{"formula": "a-Ga2O3", "case": "Ga atom (bonded to 5 O; 3.80 Å from the defect) at an O vacancy holding two H (charge 0; as two H on metals; the missing O was bonded to 3 Ga; nearest metals Ga at 1.8 Å, Ga at 1.9 Å, Ga at 2.0 Å, Ga at 2.8 Å and Ga at 3.2 Å)", "xc": "HSE06 on r²SCAN geometries", "remark": "such values missed their lab check; a learned potential made the glass", "⁷¹Ga quadrupole coupling constant (C_Q) [MHz]": 11.2}
{"formula": "elementary step CH3CH2OH* → CH2CH2OH* + H* on C2H5-covered Ru(0001) with 4.9 preadsorbed C2H5 per nm²", "case": "1.02 nm² cell", "xc": "rev-vdW-DF2", "remark": "this method missed its lab check on clean surfaces' barriers; the layer has a lower arrangement that the search missed; the search may have missed a lower arrangement of the layer", "activation barrier relative to the adsorbed reactant [eV]": 0.96, "reverse activation energy relative to the separately adsorbed products [eV]": 0.79, "Ea,app (from the gas-phase reactant) [eV]": 0.34, "difference in gas-referenced transition-state energy between the covered and clean surfaces (covered − clean) [eV]": 0.58}